The (51-1) surface plane of MnCa5O6 (C2/m) (top layer MnCa5O6, then MnCa5O6, from the bulk band edges) was studied in HSE06, where its CBM depth below vacuum equals -0.32 eV. The (100) surface of marcasite FeS2 (Pnnm) (ending in S over Fe, from the bulk band edges) was studied in HSE06, where its CBM depth below vacuum equals 4.15 eV. The (01-12) surface plane of huntite-type SmFe3B4O12 (top layer a half layer of O, then FeB, a half layer of O and O, from the bulk band edges) was studied in HSE06 (remark: 4f levels left out), where its CBM depth below vacuum equals 3.81 eV. Within r²SCAN+rVV10, the (010) surface plane of MgCaSrSbP (Cmc2_1) (top layer Sr, then P, from the bulk band edges) is found to have a CBM depth below vacuum of 1.35 eV. The (310) surface plane of A-site-ordered perovskite Mn4Cu3CaO12 (top layer 2 Cu (out of Cu2Mn2), then 3 O, from the bulk band edges) was studied in HSE06, where its CBM depth below vacuum equals 4.62 eV. Within HSE06, the (110) surface of CdSb2 (I4122) (ending in half a plane of Cd over 2 Sb, from the bulk band edges) is found to have a CBM depth below vacuum of 4.37 eV. Within r²SCAN, the (101) surface of YCu2O4 (I41/a) (ending in O over O and 3 Cu, from the bulk band edges) is found to have a CBM depth below vacuum of 6.41 eV. The (10-10) surface plane of AlNa3K6Sb4 (P6_3/mmc) (top layer 4 K, then 2 Na, from the bulk band edges) was studied in r²SCAN+rVV10, where its CBM depth below vacuum equals 1.13 eV. Within r²SCAN, the (001) surface of Zn2Te3O8 (C2/c) (ending in O over Te, from the bulk band edges) is found to have a CBM depth below vacuum of 2.24 eV. The (100) surface plane of Mo2YCsO8 (P2/c) (top layer a half layer of Cs, then O, from the bulk band edges) was studied in r²SCAN, where its CBM depth below vacuum equals 1.27 eV. Within r²SCAN+rVV10, the (101) surface plane of H3OCdCl3 (Pnma) (top layer Cl, then 2 Cl, from the bulk band edges) is found to have a CBM depth below vacuum of 3.74 eV. Within r²SCAN+U, the (010) surface plane of MnZnSi2O6 (C2/c) (top layer Zn (out of ZnO2), then 2 O (out of ZnO2) and Mn, from the bulk band edges) is found to have a CBM depth below vacuum of 2.94 eV. The (001) surface of CaP7 (P21/c) (ending in CaP over 2 P, from the bulk band edges) was studied in r²SCAN, where its CBM depth below vacuum equals 3.55 eV. Within HSE06, the (10-11) surface plane of MoCr2Sr3O9 (P-3m1) (top layer CrO2, then SrO and MoO2, from the bulk band edges) is found to have a CBM depth below vacuum of 3.21 eV. Within HSE06, the (100) surface plane of anti-Ruddlesden-Popper Na4OI2 (top layer Na4OI2, then Na4OI2, from the bulk band edges) is found to have a CBM depth below vacuum of 1.63 eV. Within HSE06, the (010) surface of Bi2Ga4O9 (Pbam) (ending in Bi (out of BiGa) over 2 O, Ga (out of BiGa), O, O, Ga2O, O, O, BiGa, 2 O, 2 O, BiGa and O, from the bulk band edges) is found to have a CBM depth below vacuum of 2.55 eV. Within r²SCAN, the (001) surface plane of Nb2SrKO6F (Immm) (top layer K, then 2 O, from the bulk band edges) is found to have a CBM depth below vacuum of 2.30 eV. The (100) surface plane of MnRbO2 (P-1) (top layer Rb, then Rb and Rb, from the bulk band edges) was studied in r²SCAN+U, where its CBM depth below vacuum equals -0.41 eV. The (001) surface plane of ZrZnMgO4 (Imma) (top layer Zn, then 2 O, from the bulk band edges) was studied in r²SCAN, where its CBM depth below vacuum equals 2.55 eV. The (20-1) surface plane of MgSr2TeO6 (C2/m) (top layer a half layer of Mg, then SrO2, from the bulk band edges) was studied in r²SCAN, where its CBM depth below vacuum equals 1.09 eV. The (112) surface of Ag2HgGeS4 (I-42m) (ending in 3 S over Ag2HgGe, from the bulk band edges) was studied in HSE06, where its CBM depth below vacuum equals 5.28 eV. Within r²SCAN, the (112) surface plane of MoBi14O24 (P1) (top layer BiO, then Bi2O2 and Bi2O4, from the bulk band edges) is found to have a CBM depth below vacuum of 2.30 eV. Within HSE06, the (210) surface plane of Sr3NF3 (Pm-3m) (top layer SrF2, then Sr2NF, from the bulk band edges) is found to have a CBM depth below vacuum of 0.54 eV. Within HSE06, the (100) surface plane of Cd8Te7Se (F-43m) (top layer a half layer of Cd, then 4 Te, from the bulk band edges) is found to have a CBM depth below vacuum of 4.13 eV. The (001) surface of SiO2 (P21/c) (ending in O over SiO, from the bulk band edges) was studied in r²SCAN, where its CBM depth below vacuum equals 1.32 eV. As measured, SiO2 (amorphous) has an electron affinity of 0.9 eV (298 K). Within HSE06, the (10-11) surface plane of GaIn3O6 (R-3) (top layer a half layer of Ga, then O, from the bulk band edges) is found to have a CBM depth below vacuum of 4.76 eV. The (01-15) surface plane of BaMg2P2O8 (R-3) (top layer O, then O, from the bulk band edges) was studied in HSE06, where its CBM depth below vacuum equals 1.25 eV. Within HSE06, the (100) surface plane of AlLiCl4 (P2_1/c) (top layer Cl, then Li, from the bulk band edges) is found to have a CBM depth below vacuum of 1.79 eV. Within HSE06, the (10-116) surface plane of Zn4SeS3 (R3m) (top layer Zn4SeS3, then Zn4SeS3, from the bulk band edges) is found to have a CBM depth below vacuum of 3.57 eV. The (110) surface of Sc4C3 (I-43d) (ending in half a plane of C over C and Sc, from the bulk band edges) was studied in r²SCAN, where its CBM depth below vacuum equals 2.95 eV. Within r²SCAN+U, the (001) surface plane of FeHP2O7 (P2_1/c) (top layer H, then Fe, from the bulk band edges) is found to have a CBM depth below vacuum of 6.83 eV. The (10-14) surface plane of rhombohedral SbI3 (top layer I (out of SbI2), then a half layer of I, SbI (out of SbI2) and SbI2, from the bulk band edges) was studied in HSE06, where its CBM depth below vacuum equals 3.84 eV.